Calculated properties

gas-phase dissociative ionization e⁻ + SiH2(OtBu) → SiH(OtBu)⁺ + H + 2 e⁻ | B2GP-PLYP-D3(BJ)//ωB97X-D3(BJ) (remark: not checked against measurements) | minimum energy thermochemically required for the reaction at 0 K: 10.22 eV
bare TiN(100) surface, reaction MoF6 → MoF5* + F* (dissociative adsorption), 1.16 nm² slab cell | r2SCAN+rVV10 (remark: not checked against measurements; its electronic state is in doubt; the path was followed in a higher electronic state) | reaction energy ΔE, separated reactants → product: -7.08 eV
m-HfO2 (111) slab in vacuum (P21/c, 8 cation layers), clean surface | PBEsol on r2SCAN+rVV10 geometries (remark: not checked against measurements) | surface energy (mean of both faces): 1.40 J/m2 | ΔE_tot w.r.t. the bulk P21/c phase: 265.6 meV per cation | absolute value of the vacuum-level discontinuity across the film: 0.00 eV
wurtzite AlN (space group P63mc), O on N's site next to a vacancy of N, in its lowest form at each charge | DD-r2SCAN (remark: its two charges lie on unlike sites or axes; not checked against measurements) | (0/−1) level relative to the valence band maximum: 5.19 eV | linear pressure coefficient of ε(0/-1) − E_VBM: 13 meV/GPa | shift per unit pressure of the (0/-1) trap depth measured from the conduction band edge, E_C − E_T: 31 meV/GPa
amorphous In-Ga-Zn-O (In:Ga:Zn = 2:1:1), O atom (bonded to 2 In and 1 Ga; 2.35 Å from the defect) at an O vacancy holding two H (charge +2; as one H on metal and a hydroxyl; the missing O was bonded to 1 In, 1 Ga and 2 Zn; nearest metals In at 1.8 Å, Zn at 2.0 Å, Zn at 2.2 Å, Ga at 2.4 Å and Zn at 3.6 Å) | LAK on r2SCAN geometries (remark: such values missed their lab check; a learned potential made the glass) | C_Q(¹⁷O): -5.01 MHz
the reaction Mo(CH3C(O)CC(CH3)O)(acac)2* → Mo(acac)2* + CH3C(O)CC(CH3)O* on Mo(110), acac: acetylacetonate | RPBE//rev-vdW-DF2 (remark: this method puts whole depositions too far uphill) | reaction energy at infinite separation of the adsorbed species: -1.12 eV
α-cristobalite SiO2(101) surface with a single-silanol density of 4.9 nm⁻², reaction O-H* + Ir(EtCp)(cod) → O-Ir(cod)* + EtCpH (first ligand exchange; cod = 1,5-cyclooctadiene), 1.63 nm² slab cell | HSE06-D3(BJ)//r2SCAN+rVV10 (remark: r2SCAN+rVV10 missed its lab check on barriers; the saddle may be that of another motion) | activation energy from the adsorbed state: 1.55 eV | TS energy vs. separated reactants: 0.51 eV | E_b,rev referenced to the adsorbed products: 0.46 eV | max(E_j − E_i) over all states i and later states j of the reaction path, including the desorbed state: 2.54 eV
PtAl (space group #198), antisite Al on the Pt sublattice | PBEsol + dilute-defect thermodynamics (remark: not checked against measurements; may not be converged with the cell's size) | effective energy of formation of the defect at low temperature, stoichiometric crystal: 2.26 eV
*SiHOCH(CH3)2 → *CH3CH(CH3)O + *SiH on the Si-terminated (111) facet of C54-TiSi2 | rev-vdW-DF2 (remark: this method missed its lab check) | forward barrier E_a,fwd, referenced to the adsorbed reactant: 0.56 eV
formation of HCl and SiF(OSiH3)3 from HF and SiCl(OSiH3)3 in aqueous solution, 1 M undissociated species in pure water, implicit solvent only | PBE0-D3(BJ)/SMD//B3LYP-D4 (remark: checked against only a few measurements; the continuum hydrates HF too weakly) | reaction Gibbs energy Δ_rG at 25 °C: -35.3 kJ mol⁻¹
c-[CH2CHCHCH2CHCHCHCH]* + O* → c-[CH2CHCHCHCHCHCHCH]* + OH* on Cu(111) | RPBE//rev-vdW-DF2 | activation energy relative to the separately adsorbed reactants: 0.21 eV
ZnInGaO4 (space group R3m), P on O's site, ordered model, (3 Ga + 1 Zn)-coordinated O site, charge +1, P relaxed off the site, no free-carrier scattering, 1e20 defects/cm³, averaged over directions | PBEsol (partly with r2SCAN force constants) + T-matrix and Boltzmann transport (remark: the same calculation in r2SCAN missed its lab check on dopants that give free carriers; the defect's scattering is probably a little low; the real, disordered material conducts heat much less well) | thermal conductivity (lattice part, 200 K): 27.3 W/mK | thermal conductivity (lattice part, 400 K): 13.0 W/mK | thermal conductivity (lattice part, 600 K): 8.64 W/mK
gaseous Mo(EtCp)(CO)2, name: dicarbonyl(ethylcyclopentadienyl)molybdenum | ωB97M-V//ωB97X-D3(BJ) | multiplicity of the most stable spin state: 2
gas-phase ligand exchange Pt(MeCp)(CH3)3 + BH3 → PtH(MeCp)(CH3)2 + BH2CH3 | ωB97X-D3(BJ) | distance between the newly bonded Pt and H atoms in the first product: 1.54 angstrom | MBO(Pt–H) for the new bond in the first product: 0.87 | Hirshfeld charge of Pt in the first product: 0.41 e | distance between the newly bonded B and C atoms in the second product: 1.56 angstrom | Mayer bond index for the B-C bond formed in the second product: 1.16 | Hirshfeld charge at the B center of the second product: 0.18 e
gas-phase dissociation Mo(EtCp)H2⁺ (rearranged) → Mo(EtCp)H + H⁺ | ωB97M-V//ωB97X-D3(BJ) (remark: not checked against measurements; a ground state's spin is unsure) | dissociation energy D_0: 9.92 eV
one Ne atom on free-standing graphene with a ten-atom hole (two fused rings) whose 8 rim atoms each carry one H | rev-vdW-DF2 on r2SCAN+rVV10 geometries (remark: r2SCAN+rVV10 missed its lab check on the few such cases measured) | ΔE_ads in the physisorption well (negative when bound): -0.043 eV
an adlayer of atomic Al on Rh(111), 1.01 nm² cell | RPBE//rev-vdW-DF2 (remark: not checked against measurements; lies above a mixture of thinner and denser layers in rev-vdW-DF2) | E_form per adsorbate (mean, 4.0 nm⁻², μ_Al = bulk Al): -0.91 eV | E_form per adsorbate (mean, 6.0 nm⁻², μ_Al = bulk Al): -0.99 eV
isolated neutral P–In atom pair, lowest-lying state found, measured from the free-atom dissociation limit | scalar-relativistic MP2 (remark: not checked against measurements) | interaction potential at an internuclear distance of 1.2 Å: 46.15 eV | interaction potential at an internuclear distance of 1.3 Å: 30.19 eV | interaction potential at an internuclear distance of 1.4 Å: 19.52 eV | interaction potential at an internuclear distance of 1.5 Å: 12.26 eV | interaction potential at an internuclear distance of 1.6 Å: 7.306 eV | interaction potential at an internuclear distance of 1.8 Å: 1.781 eV
β-Si3N4 (0001) facet functionalized with NH2 at 6.0/nm² and NH at 6.0/nm², surface N atom (bonded to 3 Si, and to Ru of the adsorbate; 1.1 Å below the adsorbate-free surface's top heavy atom) beside the adsorbed product of the step N-H* + RuCp2 → N-Ru(C5H5)* + CpH, adsorbate coverage of 0.67 per nm² | r2SCAN ΔSCF on r2SCAN+rVV10 geometries (remark: its lab check passed, but had no case like this; the product may have lower forms) | N 1s binding energy (referenced to the vacuum level of the adsorbate-free surface, calibrated to one measured line): 400.96 eV | N 1s core-level shift with respect to the substrate line: 0.54 eV | initial-state N 1s chemical shift referenced to the substrate signal: 0.68 eV | relaxation contribution to the N 1s chemical shift with respect to the substrate peak: -0.14 eV
Ta (space group Im-3m), H trapped at a vacancy, H next to 5 Ta | r2SCAN+rVV10 on rescaled r2SCAN geometries | ZPE-uncorrected E_bind(H_i–vacancy) with attraction taken as positive: 0.30 eV | H–vacancy binding energy (relative to interstitial H, positive for attraction, with r2SCAN ZPE correction): 0.39 eV
Ti2Ag (space group I4/mmm), r2SCAN structure | r2SCAN + SOC + Boltzmann transport with a constant mean free path (remark: not checked against measurements) | orbital contribution to the transverse MR ratio (3-axis avg., B·λ = 100 T·nm): 0.29 % | orbital contribution to the transverse MR ratio (3-axis avg., B·λ = 1000 T·nm): 15 % | ordinary (orbital) longitudinal magnetoresistance averaged over three axes at a field–mean-free-path product of 100 T nm: 0.21 % | ordinary (orbital) longitudinal magnetoresistance averaged over three axes at a field–mean-free-path product of 1000 T nm: 11 %
gaseous AlCl3(NHMe2), name: trichloro(dimethylamine)aluminium | ωB97M-V//ωB97X-D3(BJ) | energy change on geometry relaxation after vertical ionization of the neutral (cation breaks into loosely associated fragments): -1.03 eV
gaseous Al(allyl)Me2, name: (allyl)dimethylaluminium | binary-encounter-Bethe (BEB) theory on Hartree-Fock orbitals with an ωB97M-V threshold (remark: not checked against measurements) | total electron-impact ionization cross section at 70 eV: 16.4 Å² | total electron-impact ionization cross section at 100 eV: 15.8 Å² | total electron-impact ionization cross section at 200 eV: 12.2 Å² | total electron-impact ionization cross section at 500 eV: 7.02 Å² | total electron-impact ionization cross section at 1000 eV: 4.22 Å²
polar o-HfO2 (Pca2_1) with a cation sublattice that is 12.5% Mo and 6.25% vacant, the vacancies compensating the Mo, no applied stress, random alloy modelled by one Hf26Mo4O64 SQS, single-domain, axis convention: 1 the longest axis, 3 parallel to P on the fluorite-referenced branch | DFT (PBEsol) (remark: not checked against measurements) | piezoelectric stress constant e31: -2.95 C/m2 | piezoelectric stress constant e32: -2.41 C/m2 | piezoelectric stress constant e15: -0.64 C/m2 | piezoelectric stress constant e24: 0.57 C/m2
suspended 4-cation-layer-thick TiO2 membrane cut parallel to the (101) plane of anatase (I41/amd), 2×1 supercell, 2 NH3 adsorbed on each surface per 39 Å² cell | LDA on r2SCAN+rVV10 geometries (remark: not checked against measurements) | surface energy (mean of both faces, relative to the crystal and free NH3 at 0 K): -0.20 J/m2 | total-energy change on adsorption per NH3 added to the pristine slab (negative if stabilizing): -1.183 eV
amorphous In-Ga-Zn oxide (In:Ga:Zn = 3:1:1), H atom (neighbours In at 1.91 Å (which has 5 O), Ga at 1.95 Å (4 O); nearest O at 1.99 and 2.27 Å) at interstitial H (charge 0; as H on metal; nearest metals In at 1.9 Å, Ga at 2.0 Å, Zn at 2.4 Å, In at 3.5 Å and Zn at 3.6 Å) | HSE06 on r2SCAN geometries (remark: a learned potential made the glass; the structure isn't a minimum in HSE06; this form is never the stable one in HSE06) | isotropic hyperfine constant A_iso of ¹H: 675 MHz | weakest principal hyperfine coupling to the hydrogen-1 nucleus: 671 MHz | principal hyperfine parameter A_ii of ¹H (second largest in magnitude): 675 MHz | largest-magnitude principal value of the ¹H hyperfine tensor: 681 MHz
CH3CHC adsorbed on Al-terminated RuAl(100) | RPBE//rev-vdW-DF2 (remark: the same calculation in rev-vdW-DF2 missed its lab check) | formation energy ΔE_f with respect to gaseous CH4 and H2: 4.32 eV
threefold-coordinated Si atom bonded to two Si and one O, close to the Al2O3/Si(001) interface, 0.6 Å into the Si from interface 1, the upper (001) face of Si against Al2O3, total charge 0, reaction: Si• + HF → Si-F + H | hybrid DFT (HSE06) (remark: one path at one site in one model; the released atom ends up bonded, not free; not checked against measurements) | ΔE = E_final − E_initial: -0.19 eV
α-Al2O3 (0001) (hydroxylated, bridging OH: 15.3 nm⁻²), Cl atom (bonded to Al; accepting 2 H bonds from O) of intact adsorbed AlMe2Cl, adsorbate coverage of 0.73 per nm² | r2SCAN+rVV10 | r(Cl-Al): 2.23 angstrom | shortest d(H···A) of the accepted O–H···A hydrogen bonds: 2.23 angstrom | z coordinate relative to the highest non-hydrogen atom of the slab without adsorbate: 2.7 angstrom
wurtzite GaN with Si on 18.8% of the cation sites and compensating vacancies on 6.25% of the cation sites, stress-free, one quasi-random Ga36Si9N48 cell | DFT (r2SCAN) (remark: not checked against measurements) | open-circuit LA velocity along c, v_L^D: 8.32 km/s
second intermediate along the reaction coordinate for Ge–Si cleavage by OH⁻ in water (SiGe modeled as a Ge(GeH3)2(OH)-SiH3 cluster), 3 further explicit waters, etchant at 1 mol/L, associative path; at this point: with the bond broken and a new group on the center | ωB97M-V/SMD//B3LYP-D4 | charge of the central Ge in Knizia's intrinsic atomic orbital scheme: 0.89 e | intrinsic atomic orbital (IAO) charge of the departing silicon: -0.28 e
acetic acid adsorbed on diamond(100)-(2×1), with one H on each dimer atom, coverage 0.99 per nm², intact | HSE06-D3//r2SCAN+rVV10 (remark: not checked against measurements) | electronic adsorption energy ΔE_ads, exothermic negative: -0.27 eV